Calculated properties

Formula & Space group & Theory & Result & lab value \\
\hline
orthorhombic ZnNiMnO(PO4)2 & Pnma & r²SCAN+U & μ_Ni -1.68 Bohr magnetons; μ_Mn 2.33 Bohr magnetons & - \\
cubic TaTc intermetallic & Pm-3m & r2SCAN meta-GGA & orbital-resolved DOS at E_F for Ta 5d (eV⁻¹ per Ta atom) 0.15; orbital-resolved DOS at E_F for Tc 4d (eV⁻¹ per Tc atom) 0.16 & - \\
orthorhombic Ca5Ge2As6 & Pbam & r²SCAN shifted to the HSE06 gap & refractive index at 589 nm for light polarized along a 3.68; refractive index along the b axis at 589 nm 3.57; n_c(589 nm) 3.53 & - \\
SrPt3Si2 & P63/mmc & r2SCAN meta-GGA & mean Sr Bader volume 18.8 Å³; mean Pt Bader volume 22.2 Å³; mean Si Bader volume 13.0 Å³ & - \\
orthorhombic Ag2InSiTe4 & Fmm2 & r²SCAN+rVV10 & N(E_F) with SOC 0.19 per eV per atom & - \\
C18H10N4 & C2/c & r²SCAN+rVV10 shifted to the HSE06 gap & energy at which direct absorption first reaches 1 per micrometre 4.05 eV; calculated blueshift of the absorption onset from the bandgap 0.13 eV; energy at which direct absorption first reaches 10 per micrometre 4.23 eV; direct absorption coefficient at 589 nm 0.00 per μm; ideal solar cell efficiency for a 0.5 μm thick absorber with direct absorption only 0.0 % & - \\
tetragonal MgPtAu6 intermetallic & I4/mmm & r2SCAN meta-GGA & N(E_F) with SOC 0.31 per eV per atom & - \\
WC-type ZrTe & - & r2SCAN meta-GGA & interband contribution to ε_2 at 0.5 eV 22; interband contribution to ε_2 at 0.75 eV 19; interband contribution to ε_2 at 1 eV 19; interband contribution to ε_2 at 1.25 eV 23; interband contribution to ε_2 at 1.5 eV 22; interband contribution to ε_2 at 2 eV 14 & - \\
tetragonal silver aluminum selenide (AgAlSe2) & P42/m & r²SCAN+rVV10 shifted to the HSE06 gap & n(E ⊥ c) at 589 nm 2.31; n_c(589 nm) 2.37 & AgAlSe2 (chalcopyrite, I-42d): refractive index 2.47 \\
Rb3BiPu3Se8 & C2/m & r²SCAN+rVV10 & main component V_zz of the EFG tensor at Bi -10.2 ×10²¹ V/m²; EFG asymmetry (Bi) 0.29; magnitude of e²qQ/h at the Bi site 104 MHz; highest NQR transition frequency for Bi 17.2 MHz & - \\
rhombohedral Ca2LaRh9 intermetallic & R-3m & r2SCAN meta-GGA & density of states at the Fermi level 0.94 per eV per atom & - \\
trigonal RbGeVI6 & P312 & r²SCAN+U+rVV10 & closest V–I contact distance 2.79 Å; closest Ge–I contact distance 2.96 Å; closest Rb–I contact distance 3.57 Å & - \\